Simulation summary

[r²SCAN and r²SCAN+rVV10] ordered Hg0.125Cd0.875Te [F-43m, #216] (remark: signs depend on the cell's orientation): electro-optical coefficient r41 = 7.41 pm/V
[r2SCAN] FNa5Nd4O16Si4 [I-4, #82] (remark: signs depend on the cell's orientation): electro-optical coefficient r63 = 0.34 pm/V, electro-optical coefficient r41 = 0.19 pm/V, electro-optical coefficient r13 = 0.10 pm/V, electro-optical coefficient r51 = 0.07 pm/V
[r2SCAN] F2MgSSr [P4mm, #99] (remark: signs depend on the cell's orientation): electro-optical coefficient r13 = 1.43 pm/V, electro-optical coefficient r51 = 0.98 pm/V, electro-optical coefficient r33 = -0.63 pm/V
[r²SCAN and r²SCAN+rVV10] Cd4BeTe5 (cadmium beryllium telluride) [I-4, #82] (remark: signs depend on the cell's orientation): electro-optical coefficient r41 = -3.49 pm/V, electro-optical coefficient r63 = -3.39 pm/V, electro-optical coefficient r13 = -2.69 pm/V, electro-optical coefficient r51 = -2.67 pm/V
[r2SCAN] half-Heusler GaPtTa (remark: signs depend on the cell's orientation): electro-optical coefficient r41 = -1.79 pm/V
[r2SCAN] GeSe4Zn2 [I-4, #82] (remark: signs depend on the cell's orientation): electro-optical coefficient r63 = -4.13 pm/V, electro-optical coefficient r41 = -3.84 pm/V, electro-optical coefficient r51 = 1.14 pm/V, electro-optical coefficient r13 = 0.69 pm/V
[r2SCAN] Sc11Nb3O24 (scandium niobium oxide) [P1, #1] (remark: signs depend on the cell's orientation): electro-optical coefficient r22 = 2.35 pm/V, electro-optical coefficient r23 = -1.76 pm/V, electro-optical coefficient r32 = 1.70 pm/V, electro-optical coefficient r12 = 0.98 pm/V, electro-optical coefficient r33 = 0.96 pm/V, electro-optical coefficient r43 = 0.94 pm/V
[r2SCAN] barium borophosphate (BaBPO5) [P3121, #152] (remark: signs depend on the cell's orientation): electro-optical coefficient r11 = 0.31 pm/V, electro-optical coefficient r41 = -0.28 pm/V
[r2SCAN] AlAsCaO [P63mc, #186] (remark: signs depend on the cell's orientation): electro-optical coefficient r13 = 1.48 pm/V, electro-optical coefficient r51 = 1.17 pm/V, electro-optical coefficient r33 = -0.12 pm/V
[r²SCAN and r²SCAN+rVV10] AgI [F-43m] (remark: signs depend on the cell's orientation): electro-optical coefficient r41 = -4.23 pm/V
[r2SCAN] barium tetrafluorobromate (BaBr2F8) [I-4, #82] (remark: signs depend on the cell's orientation): electro-optical coefficient r51 = 1.81 pm/V, electro-optical coefficient r41 = 1.65 pm/V, electro-optical coefficient r63 = 1.46 pm/V, electro-optical coefficient r13 = 0.72 pm/V
[r2SCAN] Li8SiO6 [P63cm] (remark: signs depend on the cell's orientation): electro-optical coefficient r33 = 1.59 pm/V, electro-optical coefficient r13 = -0.73 pm/V, electro-optical coefficient r51 = -0.46 pm/V
[r2SCAN] BCl2CsO3Zn2 [R32, #155] (remark: signs depend on the cell's orientation): electro-optical coefficient r11 = -0.52 pm/V, electro-optical coefficient r41 = 0.04 pm/V
[r2SCAN] La4NS3Cl3 [P63mc] (remark: signs depend on the cell's orientation): electro-optical coefficient r33 = -4.26 pm/V, electro-optical coefficient r13 = 0.86 pm/V, electro-optical coefficient r51 = 0.33 pm/V
[r²SCAN and r²SCAN+rVV10] AlInSe3TeZn [P1, #1] (remark: signs depend on the cell's orientation): electro-optical coefficient r12 = -0.41 pm/V, electro-optical coefficient r61 = -0.40 pm/V, electro-optical coefficient r33 = 0.20 pm/V, electro-optical coefficient r13 = 0.08 pm/V, electro-optical coefficient r43 = -0.07 pm/V, electro-optical coefficient r32 = -0.05 pm/V
[r2SCAN] ScAl3N4 [Cm] (remark: signs depend on the cell's orientation): electro-optical coefficient r62 = 0.30 pm/V, electro-optical coefficient r21 = 0.26 pm/V, electro-optical coefficient r13 = 0.25 pm/V, electro-optical coefficient r51 = 0.23 pm/V